Simulation summary

We ran r2SCAN meta-GGA on C at a vacancy trap site in Ir [Fm-3m, No. 225] (remark: not checked against measurements) and found that its log₁₀(N_vac/N_host) for a trapped C fraction of 0.5 at T = 100 °C is -16.0, its log₁₀(N_vac/N_host) for a trapped C fraction of 0.5 at T = 400 °C is -9.2 and its log₁₀(N_vac/N_host) for a trapped C fraction of 0.5 at T = 800 °C is -6.1. We ran RPBE on rescaled r²SCAN geometries on C trapped at a vacancy of Si in IrSi [Pnma] (remark: not checked against measurements) and found that its log₁₀(N_vac/N_host) for a trapped C fraction of 0.5 at T = 100 °C is -23.6, its log₁₀(N_vac/N_host) for a trapped C fraction of 0.5 at T = 400 °C is -13.4 and its log₁₀(N_vac/N_host) for a trapped C fraction of 0.5 at T = 800 °C is -8.7. When carbon trapped by the aluminum vacancy in CoAl [Pm-3m, No. 221] is calculated with r2SCAN meta-GGA (remark: not checked against measurements; run without spin, though r2SCAN would give the crystal moments), the log₁₀(N_vac/N_host) for a trapped C fraction of 0.5 at T = 100 °C is -32.2, the log₁₀(N_vac/N_host) for a trapped C fraction of 0.5 at T = 400 °C is -18.2 and the log₁₀(N_vac/N_host) for a trapped C fraction of 0.5 at T = 800 °C is -11.7. When C at a vacancy trap site in Ru [P63/mmc, No. 194] is calculated with r²SCAN+rVV10 on rescaled r²SCAN geometries (remark: not checked against measurements), the log₁₀(N_vac/N_host) for a trapped C fraction of 0.5 at T = 100 °C is -14.6, the log₁₀(N_vac/N_host) for a trapped C fraction of 0.5 at T = 400 °C is -8.5 and the log₁₀(N_vac/N_host) for a trapped C fraction of 0.5 at T = 800 °C is -5.7. When C at a vacancy trap site in Rh [Fm-3m, No. 225] is calculated with r2SCAN meta-GGA (remark: not checked against measurements), the log₁₀(N_vac/N_host) for a trapped C fraction of 0.5 at T = 100 °C is -7.8, the log₁₀(N_vac/N_host) for a trapped C fraction of 0.5 at T = 400 °C is -4.7 and the log₁₀(N_vac/N_host) for a trapped C fraction of 0.5 at T = 800 °C is -3.2. When C at a vacancy trap site in V [Im-3m, No. 229] is calculated with r2SCAN meta-GGA (remark: not checked against measurements; run without spin, though r2SCAN would give the crystal moments), the log₁₀(N_vac/N_host) for a trapped C fraction of 0.5 at T = 100 °C is -5.8, the log₁₀(N_vac/N_host) for a trapped C fraction of 0.5 at T = 400 °C is -3.6 and the log₁₀(N_vac/N_host) for a trapped C fraction of 0.5 at T = 800 °C is -2.6. When carbon trapped by the copper vacancy in CuAl2 [I4/mcm, No. 140] is calculated with PBEsol on rescaled r²SCAN geometries (remark: not checked against measurements), the log₁₀(N_vac/N_host) for a trapped C fraction of 0.5 at T = 100 °C is -6.6, the log₁₀(N_vac/N_host) for a trapped C fraction of 0.5 at T = 400 °C is -4.3 and the log₁₀(N_vac/N_host) for a trapped C fraction of 0.5 at T = 800 °C is -3.2. We ran PBEsol on rescaled r²SCAN geometries on carbon trapped by the tantalum vacancy in TaN [P-6m2, No. 187] (remark: not checked against measurements) and found that its log₁₀(N_vac/N_host) for a trapped C fraction of 0.5 at T = 100 °C is -38.2, its log₁₀(N_vac/N_host) for a trapped C fraction of 0.5 at T = 400 °C is -21.2 and its log₁₀(N_vac/N_host) for a trapped C fraction of 0.5 at T = 800 °C is -13.3. When carbon trapped by the nitrogen vacancy in ZrN [Fm-3m, No. 225] is calculated with PBEsol on rescaled r²SCAN geometries (remark: not checked against measurements), the log₁₀(N_vac/N_host) for a trapped C fraction of 0.5 at T = 100 °C is -78.9, the log₁₀(N_vac/N_host) for a trapped C fraction of 0.5 at T = 400 °C is -43.5 and the log₁₀(N_vac/N_host) for a trapped C fraction of 0.5 at T = 800 °C is -27.0. When carbon trapped by the silicon vacancy in Ni2Si [Pnma, No. 62] is calculated with r2SCAN meta-GGA (remark: not checked against measurements), the log₁₀(N_vac/N_host) for a trapped C fraction of 0.5 at T = 100 °C is -20.3, the log₁₀(N_vac/N_host) for a trapped C fraction of 0.5 at T = 400 °C is -11.7 and the log₁₀(N_vac/N_host) for a trapped C fraction of 0.5 at T = 800 °C is -7.7. When C trapped at a vacancy of Ni in Ni3Si [Pm-3m] is calculated with PBEsol on rescaled r²SCAN geometries (remark: not checked against measurements), the log₁₀(N_vac/N_host) for a trapped C fraction of 0.5 at T = 100 °C is -7.5, the log₁₀(N_vac/N_host) for a trapped C fraction of 0.5 at T = 400 °C is -4.6 and the log₁₀(N_vac/N_host) for a trapped C fraction of 0.5 at T = 800 °C is -3.3. When carbon trapped by the silicon vacancy in CoSi [P213, No. 198] is calculated with r2SCAN meta-GGA (remark: not checked against measurements), the log₁₀(N_vac/N_host) for a trapped C fraction of 0.5 at T = 100 °C is -42.8, the log₁₀(N_vac/N_host) for a trapped C fraction of 0.5 at T = 400 °C is -24.0 and the log₁₀(N_vac/N_host) for a trapped C fraction of 0.5 at T = 800 °C is -15.3.